{"compound": "La2Cl5", "space_group": "P2_1/m, #11", "system": "at 300 K", "method": "r2SCAN+rVV10", "lattice thermal conductivity (κ_l) along [100] [W/m-K]": 1.8, "κ_ph ∥ b [W/m-K]": 3.7, "κ_ph ∥ c [W/m-K]": 2.2}